| compound | case | theory | remark | result |
|---|---|---|---|---|
| gas-phase dissociation HfCl3(OtBu) → HfCl2(OtBu) + Cl | - | r2SCAN-D4//ωB97X-D3(BJ) | not checked against measurements | bond dissociation energy at 0 K 5.31 eV |
| Ni(CO)$_4$/SiH$_3$N(CH$_3$)$_2$ thermal ALD of NiSi$_2$ (Ni(CO)$_4$ dosed first) on Si-terminated NiSi$_2$(111) | doses: 10 Pa for 2 s then 100 Pa for 10 s, with 5 s purges | a mean-field microkinetic model on optB88-vdW//rev-vdW-DF2 (worse than guessing on published processes) | this model missed its lab check; growth from the precursor alone may be false; the model has no sink for the precursor's carbon, so any that stays limits growth; no sign that the precursor is stable | highest temperature of the ALD window (scanned from 50 to 400 °C) 250 °C |
| surface-bound atomic oxygen on iridium (111) | 1.7 O atoms per nm², energetically preferred site | rev-vdW-DF2 | this method missed its lab check on pure metals | adsorption energy (O taken from gaseous H2O minus H2, negative if exothermic) 0.44 eV |
| clean Mo(110) | ordered monolayer of the thiol C8H18S (R-SH → RS* + ½ H2, R = octyl), molecular coverage 3.58 nm⁻², 1 per periodic cell | r2SCAN+rVV10 on rev-vdW-DF2 geometries | this kind of calculation missed its lab check; such changes were mostly too negative | change in work function on coating -1.67 eV |